First-principles data

At the TASK level, P on the Si site near the interface of Si3N4 on Si(001) (at a depth of 1.2 Å in the Si from interface 1) (remark: one site in one model; one charge is only metastable; the same calculation in HSE06 missed its lab check) shows a trap energy E_T − E_V for the +1/0 transition, referenced to the Si valence band of 1.30 eV, a trap energy E_T − E_V for the +1/-1 transition, referenced to the Si valence band of 1.23 eV and a trap energy E_T − E_V for the 0/-1 transition, referenced to the Si valence band of 1.16 eV.

At the HISS level, an O vacancy with added Cl near the interface of HfO2/SiO2 on Si(001) (0.1 Å into the amorphous SiO2 from interface 1, the upper (001) face of Si against SiO2) (remark: one site in one model; a metastable level in HSE06; the passivant doesn't stay bonded at the defect; its rebonding leaves an atom further out short of a bond; the same calculation in HSE06 missed its lab check) shows a trap energy E_T − E_V for the +1/0 transition, referenced to the Si valence band of 0.59 eV.